According to PBEsol, A15 Nb3Rh (+1% axial strain in the [110] direction) has a lowest Γ-point phonon frequency excluding acoustic modes (imaginary reported as negative) of 105.2 1/cm. At the LDA level, MnPd2In (space group Fm-3m) shows a lowest Γ-point phonon frequency excluding acoustic modes (imaginary reported as negative) of 124.9 1/cm. At the r²SCAN level, ordered Ga0.5Al0.5N (space group P-4m2, no. 115) (at 10 GPa) shows a lowest Γ-point phonon frequency excluding acoustic modes (imaginary reported as negative) of 179.9 1/cm, a directionally averaged lattice thermal conductivity κ_L at room temperature of 142.8 W/(m·K), a phonon thermal conductivity perpendicular to the c-axis at room temperature of 165.6 W/(m·K), a c-axis lattice thermal conductivity at room temperature of 97.34 W/(m·K) and an average lattice thermal conductivity of the isotopically pure crystal at room temperature of 155.8 W/(m·K). According to PET-OMat-S (machine-learned potential), C2CoLu (space group Amm2, no. 38) has a lowest Γ-point phonon frequency excluding acoustic modes (imaginary reported as negative) of 170.3 1/cm.